Simulation summary

Within r²SCAN, Pb2InPt2 (P6_3/mmc, #194) is found to have a volume of 23.4 Å³/atom.
Within r²SCAN, CoVO3 (P-1) is found to have a volume of 9.9 Å³/atom.
Zn2Ru2Er5 (I4/mmm, #139) was studied in r²SCAN, where its volume equals 21.3 Å³/atom.
AlIn2NaF6 (Fm-3m, #225) was studied in r²SCAN, where its volume equals 14.3 Å³/atom.